PET-OMat-S (machine-learned potential) gives a neutral vacancy on the In sublattice in Sc2In2AlN5 (space group C2/m, No. 12) (pure-element reservoirs, 30-atom supercell) a formation enthalpy of 3.73 eV. MACE-MPA-0+D3(BJ) (machine-learned potential) gives neutral antisite In on the Ga sublattice (site 1 of 3) in InGa3SeS3 (space group P3m1, No. 156) (pure-element reservoirs, 32-atom supercell) a formation enthalpy of 0.29 eV. rev-vdW-DF2 predicts that a neutral Si-on-C antisite in Si2CGe (space group P3m1) (36-atom cell, from the pure elements) (remark: doubtful: it includes the strain energy of another functional's geometry) has a formation enthalpy of -0.70 eV. MACE-MPA-0 (machine-learned potential) gives a neutral O vacancy (site 1 of 2) in HfZrSi2O8 (space group I-4m2) (36-atom cell, from the pure elements) a formation enthalpy of 5.52 eV. rev-vdW-DF2 predicts that neutral antisite Mo on the Se sublattice (site 2 of 7) in W2Mo2Se7Te (space group Pm, No. 6) (pure-element reservoirs, 24-atom supercell) has a formation enthalpy of 4.78 eV. PET-MAD-S 1.6 (machine-learned potential) gives a neutral P interstitial in NbPS (space group Immm, No. 71) (pure-element reservoirs, 30-atom supercell) a formation enthalpy of 4.28 eV. WC gives a neutral vacancy on the Si sublattice (site 1 of 4) in Pt3PdSi4 (space group Pm, No. 6) (pure-element reservoirs, 32-atom supercell) (remark: doubtful: it includes the strain energy of another functional's geometry) a formation enthalpy of 1.16 eV. PET-MAD-S 1.6 (machine-learned potential) gives neutral antisite Cu on the As sublattice in lautite (CuAsS) (space group Pnma, No. 62) (pure-element reservoirs, 24-atom supercell) a formation enthalpy of 0.70 eV. PET-OMat-S (machine-learned potential) predicts that a neutral vacancy on the Si sublattice (10-fold site) in TiCoGe2Si2 (space group R3m, No. 160) (pure-element reservoirs, 24-atom supercell) has a formation enthalpy of 1.73 eV. PBE predicts that a neutral vacancy on the Ge sublattice in Ge2SiN4 (space group I-42d, No. 122) (pure-element reservoirs, 28-atom supercell) has a formation enthalpy of 7.77 eV. SevenNet-l3i5 (machine-learned potential) predicts that a neutral W-on-Mo antisite in WMoN2 (space group Imm2) (32-atom cell, from the pure elements) has a formation enthalpy of 0.43 eV. PBEsol predicts that a neutral vacancy on the Ta sublattice in TaNbC2 (space group P-6m2, No. 187) (pure-element reservoirs, 32-atom supercell) has a formation enthalpy of 4.95 eV.